| crystal | symmetry | system | functional | remark | result |
|---|---|---|---|---|---|
| AlIr | Pm-3m | suspended 0.83 nm diameter [100]-oriented nanowire, 12 atoms per unit cell, composition Al6Ir6 | r²SCAN | not checked against measurements | energy per atom relative to the bulk crystal at 0 K 1.041 eV/atom; energy relative to bulk, normalised to the nominal surface area (T = 0 K) 2.57 J m-2 |
| MoP | P-6m2 | suspended 0.76 nm diameter [0001]-oriented nanowire, 10 atoms per unit cell, composition Mo5P5 | PBEsol on rescaled r2SCAN geometries | not checked against measurements | energy per atom relative to the bulk crystal at 0 K 1.067 eV/atom; energy relative to bulk, normalised to the nominal surface area (T = 0 K) 2.28 J m-2 |
| AlNi | Pm-3m | suspended 1.15 nm diameter [110]-oriented nanowire, 36 atoms per unit cell, composition Al18Ni18 | r²SCAN | not checked against measurements; magnetic here, unlike the bulk, perhaps spuriously | energy per atom relative to the bulk crystal at 0 K 0.598 eV/atom; energy relative to bulk, normalised to the nominal surface area (T = 0 K) 2.36 J m-2 |
| NiSi | Pnma | unsupported (010) film with a thickness of 0.17 nm, made, 1 ML thick | r²SCAN | not checked against measurements; as cut, the layer is separate chains rather than a bonded sheet; partly reconstructed from the ideal cut | energy per atom relative to the bulk crystal at 0 K 1.935 eV/atom; energy relative to bulk, normalised to the nominal surface area (T = 0 K) 2.18 J m-2 |
| Al3Sc | Pm-3m | free-standing 0.43 nm thick (110) film, 3 atomic layers, both faces Al-terminated | r²SCAN | not checked against measurements; magnetic here, unlike the bulk, perhaps spuriously | E − E_bulk per atom (0 K, μ of excess atoms set to that of metallic Al) 0.667 eV/atom; excess energy normalised by nominal surface area (T = 0 K, extra atoms referred to aluminum metal) 1.36 J m-2 |
| W | Im-3m | suspended 0.61 nm diameter [111]-oriented nanowire, 5 atoms per unit cell | r²SCAN | not checked against measurements | energy per atom relative to the bulk crystal at 0 K 2.493 eV/atom; energy relative to bulk, normalised to the nominal surface area (T = 0 K) 3.80 J m-2 |
| WSi2 | I4/mmm | unsupported (110) film with a thickness of 0.68 nm, made, 3 monolayers | PBEsol on rescaled r2SCAN geometries | not checked against measurements | energy per atom relative to the bulk crystal at 0 K 0.623 eV/atom; energy relative to bulk, normalised to the nominal surface area (T = 0 K) 2.54 J m-2 |
| Co | P63/mmc | free-standing 1.05 nm diameter [0001] nanowire, 33 atoms per repeat | PBEsol | not checked against measurements | energy per atom relative to the bulk crystal at 0 K 0.748 eV/atom; energy relative to bulk, normalised to the nominal surface area (T = 0 K) 3.03 J m-2 |
| PtSi | Pnma | suspended 0.86 nm diameter [010]-oriented nanowire, 14 atoms per unit cell, composition Pt7Si7 | r²SCAN | not checked against measurements; partly reconstructed from the ideal cut | energy per atom relative to the bulk crystal at 0 K 0.732 eV/atom; energy relative to bulk, normalised to the nominal surface area (T = 0 K) 1.67 J m-2 |
| AlPt | P213 | unsupported (100) film with a thickness of 2.19 nm, made, 18 atomic layers, both surfaces Al/Pt-terminated and cleaved 0.92 Å above the next Al/Pt layer | r²SCAN | not checked against measurements | energy per atom relative to the bulk crystal at 0 K 0.127 eV/atom; energy relative to bulk, normalised to the nominal surface area (T = 0 K) 1.54 J m-2 |
| Ir | Fm-3m | suspended 0.81 nm diameter [111]-oriented nanowire, 24 atoms per unit cell | RPBE on rescaled r2SCAN geometries | not checked against measurements | energy per atom relative to the bulk crystal at 0 K 1.220 eV/atom; energy relative to bulk, normalised to the nominal surface area (T = 0 K) 2.72 J m-2 |
| Mo | Im-3m | free-standing 3 nm thick (100) film, 19 atomic layers | RPBE on rescaled r2SCAN geometries | not checked against measurements | energy per atom relative to the bulk crystal at 0 K 0.200 eV/atom; energy relative to bulk, normalised to the nominal surface area (T = 0 K) 3.02 J m-2 |
| AlRh | Pm-3m | unsupported (110) film with a thickness of 4 nm, made, 19 monolayers | RPBE on rescaled r2SCAN geometries | not checked against measurements | energy per atom relative to the bulk crystal at 0 K 0.068 eV/atom; energy relative to bulk, normalised to the nominal surface area (T = 0 K) 1.60 J m-2 |
| RhSi | P213 | free-standing 1.15 nm diameter [100] nanowire, 38 atoms per repeat, as Rh19Si19 | r²SCAN | not checked against measurements | energy per atom relative to the bulk crystal at 0 K 0.496 eV/atom; energy relative to bulk, normalised to the nominal surface area (T = 0 K) 1.78 J m-2 |
| Al2Cu | I4/mcm | suspended 1.35 nm diameter [001]-oriented nanowire, 48 atoms per unit cell, composition Al32Cu16 | RPBE on rescaled r2SCAN geometries | not checked against measurements; partly reconstructed from the ideal cut | energy per atom relative to the bulk crystal at 0 K 0.299 eV/atom; energy relative to bulk, normalised to the nominal surface area (T = 0 K) 1.09 J m-2 |
| ZrN | Fm-3m | unsupported (100) film with a thickness of 0.69 nm, made, 3 monolayers | PBEsol on rescaled r2SCAN geometries | not checked against measurements | energy per atom relative to the bulk crystal at 0 K 0.343 eV/atom; energy relative to bulk, normalised to the nominal surface area (T = 0 K) 1.59 J m-2 |
| Pt | Fm-3m | suspended 0.74 nm diameter [110]-oriented nanowire, 8 atoms per unit cell | PBEsol | not checked against measurements | energy per atom relative to the bulk crystal at 0 K 1.163 eV/atom; energy relative to bulk, normalised to the nominal surface area (T = 0 K) 2.30 J m-2 |
| CoSi2 | Fm-3m | unsupported (111) film with a thickness of 0.31 nm, made, slab of 3 atomic layers cleaved to leave Si 0.77 Å above the underlying Co plane on each face | r²SCAN | not checked against measurements | energy per atom relative to the bulk crystal at 0 K 0.788 eV/atom; energy relative to bulk, normalised to the nominal surface area (T = 0 K) 1.55 J m-2 |
| NiSi2 | Fm-3m | unsupported (110) film with a thickness of 0.76 nm, made, 4 monolayers | r²SCAN | not checked against measurements | energy per atom relative to the bulk crystal at 0 K 0.260 eV/atom; energy relative to bulk, normalised to the nominal surface area (T = 0 K) 1.22 J m-2 |
| RuSi | Pm-3m | unsupported (100) film with a thickness of 1.02 nm, made, atomic layers: 7, termination: Si on both faces | r²SCAN | not checked against measurements; magnetic here, unlike the bulk, perhaps spuriously | per-atom excess energy E_exc vs. bulk (0 K, extra atoms vs. diamond Si) 0.350 eV/atom; excess energy per unit nominal surface area at 0 K with diamond-structure silicon as the reference for surplus atoms 2.31 J m-2 |
| Al | Fm-3m | free-standing 1.27 nm diameter [100] nanowire, 32 atoms per repeat | PBEsol on rescaled r2SCAN geometries | not checked against measurements | energy per atom relative to the bulk crystal at 0 K 0.389 eV/atom; energy relative to bulk, normalised to the nominal surface area (T = 0 K) 1.23 J m-2 |
| CoSi | P213 | suspended 1 nm diameter [110]-oriented nanowire, 46 atoms per unit cell, composition Co23Si23 | RPBE on rescaled r2SCAN geometries | not checked against measurements | energy per atom relative to the bulk crystal at 0 K 0.558 eV/atom; energy relative to bulk, normalised to the nominal surface area (T = 0 K) 2.05 J m-2 |
| AlCo | Pm-3m | unsupported (100) film with a thickness of 0.42 nm, made, atomic layers: 3, termination: Al on both faces | RPBE on rescaled PBEsol geometries | not checked against measurements | E − E_bulk per atom (0 K, μ of excess atoms set to that of metallic Al) 0.407 eV/atom; excess energy normalised by nominal surface area (T = 0 K, extra atoms referred to aluminum metal) 1.19 J m-2 |
| Os | P63/mmc | unsupported (0001) film with a thickness of 0.22 nm, made, 1 ML thick | r²SCAN | not checked against measurements; the relaxation wasn't fully converged; magnetic here, unlike the bulk, perhaps spuriously | energy per atom relative to the bulk crystal at 0 K 2.954 eV/atom; energy relative to bulk, normalised to the nominal surface area (T = 0 K) 3.64 J m-2 |
| Rh | Fm-3m | suspended 0.64 nm diameter [100]-oriented nanowire, 9 atoms per unit cell | PBEsol on rescaled r2SCAN geometries | not checked against measurements | energy per atom relative to the bulk crystal at 0 K 1.654 eV/atom; energy relative to bulk, normalised to the nominal surface area (T = 0 K) 3.14 J m-2 |
| IrSi | Pnma | suspended 0.47 nm diameter [010]-oriented nanowire, 4 atoms per unit cell, composition Ir2Si2 | r²SCAN | not checked against measurements | energy per atom relative to the bulk crystal at 0 K 1.712 eV/atom; energy relative to bulk, normalised to the nominal surface area (T = 0 K) 2.28 J m-2 |
| AlRu | Pm-3m | unsupported (110) film with a thickness of 0.84 nm, made, 4 monolayers | PBEsol on rescaled r2SCAN geometries | not checked against measurements | energy per atom relative to the bulk crystal at 0 K 0.492 eV/atom; energy relative to bulk, normalised to the nominal surface area (T = 0 K) 2.52 J m-2 |
| Ag | Fm-3m | suspended 0.56 nm diameter [111]-oriented nanowire, 10 atoms per unit cell | RPBE on rescaled r2SCAN geometries | not checked against measurements; partly reconstructed from the ideal cut | energy per atom relative to the bulk crystal at 0 K 0.549 eV/atom; energy relative to bulk, normalised to the nominal surface area (T = 0 K) 0.67 J m-2 |
| MoSi2 | I4/mmm | unsupported (101) film with a thickness of 2.96 nm, made, slab of 30 atomic layers cleaved to leave Si 0.99 Å above the underlying Mo plane on each face | PBEsol on rescaled r2SCAN geometries | not checked against measurements | energy per atom relative to the bulk crystal at 0 K 0.141 eV/atom; energy relative to bulk, normalised to the nominal surface area (T = 0 K) 2.51 J m-2 |
| Ta | Im-3m | suspended 0.44 nm diameter [110]-oriented nanowire, 4 atoms per unit cell | PBEsol on rescaled r2SCAN geometries | not checked against measurements; run without spin, though it may be magnetic | energy per atom relative to the bulk crystal at 0 K 3.034 eV/atom; energy relative to bulk, normalised to the nominal surface area (T = 0 K) 3.03 J m-2 |
| TiN | Fm-3m | suspended 0.63 nm diameter [111]-oriented nanowire, 24 atoms per unit cell, composition Ti12N12 | r²SCAN | not checked against measurements; magnetic here, unlike the bulk, perhaps spuriously | energy per atom relative to the bulk crystal at 0 K 1.185 eV/atom; energy relative to bulk, normalised to the nominal surface area (T = 0 K) 3.14 J m-2 |
| TiSi2 | Fddd | suspended 0.79 nm diameter [001]-oriented nanowire, axes chosen so that a < b < c, 30-atom Ti10Si20 repeat unit | RPBE on rescaled r2SCAN geometries | not checked against measurements; partly reconstructed from the ideal cut | energy per atom relative to the bulk crystal at 0 K 0.758 eV/atom; energy relative to bulk, normalised to the nominal surface area (T = 0 K) 1.68 J m-2 |